{"formula": "amorphous InGaZnO4", "case": "O atom (bonded to 1 In and 2 Ga; 3.01 Å from the defect) at an O vacancy holding two H (charge +2; as one H on metal and a hydroxyl; the missing O was bonded to 3 In and 1 Zn; nearest metals In at 1.8 Å, Zn at 2.0 Å, In at 2.4 Å, In at 2.6 Å and Ga at 3.5 Å)", "xc": "LAK on r²SCAN geometries", "remark": "such values missed their lab check; a learned potential made the glass; includes a lasting rearrangement of the glass", "quadrupole coupling C_Q of ¹⁷O [MHz]": 5.05}